First-principles data

formula	space group	functional	computed band gap [eV]
Al1 I8 Ni8 O48 Pb7	P1	DFT-HSE06	1.8
Heusler Ni2MnSb	Fm-3m	DFT-r2SCAN	0.0